Calculated properties

Compound, Functional, Remark, Reaction threshold energy from thermochemistry at 0 K [eV]
gas-phase dissociative ionization e⁻ + Si(NMe2)(OMe) → Si(NMe2)⁺ + OCH3 + 2 e⁻, r2SCAN-D4//ωB97X-D3(BJ), not checked against measurements, 10.88
gas-phase dissociative ionization e⁻ + Si(NMe2)2(OMe) → Si(NMe2)2⁺ + OCH3 + 2 e⁻, ωB97M-V//ωB97X-D3(BJ), not checked against measurements, 10.29
gas-phase dissociative electron attachment e⁻ + AlMe2(SH) → AlMe2 + SH⁻, ωB97M-V//ωB97X-D3(BJ), not checked against measurements, 2.02
gas-phase ion-pair formation e⁻ + MoO2MeCl → Mo(O)MeCl⁺ + O⁻ + e⁻, r2SCAN-D4//ωB97X-D3(BJ), not checked against measurements, 13.42
the gas-phase dissociative electron attachment e⁻ + HfF(OH)3 → Hf(OH)3⁻ + F, CCSD(T)//ωB97X-D3(BJ), not checked against measurements, 6.39
gas-phase DEA reaction AlCl2(PH3) + e⁻ → AlCl(PH3) + Cl⁻, r2SCAN-D4//ωB97X-D3(BJ), not checked against measurements, 0.22
gas-phase dissociative ionization e⁻ + PCl2(OEt) → PCl(OEt) + Cl⁺ + 2 e⁻, CCSD(T)//ωB97X-D3(BJ), not checked against measurements, 16.45
electron-induced loss of a singly charged chlorine cation from gas-phase HOCl leaving neutral OH and 2 free electrons, B2GP-PLYP-D3(BJ)//ωB97X-D3(BJ), not checked against measurements, 15.09
gas-phase DEA reaction TaOF2 + e⁻ → TaOF + F⁻, CCSD(T)//ωB97X-D3(BJ), not checked against measurements, 3.30
electron-induced loss of a singly charged iodine cation from gas-phase CHFI leaving neutral CHF and 2 free electrons, B2GP-PLYP-D3(BJ)//ωB97X-D3(BJ), not checked against measurements, 12.43
electron-induced dipolar dissociation of gaseous CCl2Br2 into Br⁻ and CCl2Br⁺, PBE0-D3(BJ)//ωB97X-D3(BJ), not checked against measurements, 6.86
the gas-phase dissociative electron attachment e⁻ + Co(SiCl3)(CO)2 → Co(SiCl3)(CO)⁻ + CO, r2SCAN-D4//ωB97X-D3(BJ), not checked against measurements; a ground state's spin is unsure, -1.03
the gas-phase dissociative electron attachment e⁻ + GaH3(NMe3) → GaH3⁻ + NMe3, r2SCAN-D4//ωB97X-D3(BJ), not checked against measurements, 0.66
gas-phase ion-pair formation e⁻ + MoO2Cl(OMe) → MoOCl(OMe)⁺ + O⁻ + e⁻, PBE0-D3(BJ)//ωB97X-D3(BJ), not checked against measurements, 12.94
gas-phase dissociative ionization e⁻ + HfCpCl → HfCl + Cp⁺ + 2 e⁻, r2SCAN-D4//ωB97X-D3(BJ), not checked against measurements; a ground state's spin is unsure, 12.91
S⁻ + Sr channel in DEA to gaseous SrS, r2SCAN-D4//ωB97X-D3(BJ), not checked against measurements, 1.88